## ScTaRuFe (space group P4mm)
SevenNet-l3i5 (machine-learned potential) results
G_Hill: 44.95 GPa
isotropic Young's modulus in the Voigt–Reuss–Hill (VRH) scheme: 121.5 GPa
C11: 263.3 GPa
C12: 124.2 GPa
C13: 102.9 GPa
C33: 135.3 GPa

## PdAuSn2 (space group #164), (11-20) facet, film 8.3 angstroms in thickness
DFT-PBE results
remark: doubtful: it includes the strain energy of another functional's geometry
E_surf: 0.88 J/m2

## WSeTe, sheet
DFT-PBE results
remark: doubtful
ionization potential (IP): 4.59 eV

## InGaAl2N4 (space group Cm), neutral Ga interstitial, 32-atom cell, from the pure elements
DFT-PBEsol results
formation energy: 6.86 eV

## Al5AsSbP3 (space group #6)
AM05 results
energy of mixing ΔE_mix (reference states: Al5AsSb4 and Al5AsP4, both in space group R3m): 32.63 meV per atom

## MgCdZnTe3 (space group #156), (11-20) facet, film 9.1 angstroms in thickness
PET-OMat-S (machine-learned potential) results
E_surf: 0.22 J/m2

## SiC (space group #139), neutral Si monovacancy, 32-atom supercell at +2% equibiaxial strain parallel to (001), Si-rich growth conditions
vdW-DF-cx results
remark: doubtful: it includes the strain energy of another functional's geometry
formation energy: 2.37 eV

## HfCo2 (space group Fd-3m), Fe substituting for Co, 1 in 16
DFT-PBEsol results
a-axis lattice constant: 6.787 Å
average bond length at the dopant site (6 nearest neighbors): 2.387 Å
volumetric strain based on volume per atom: 0.786 %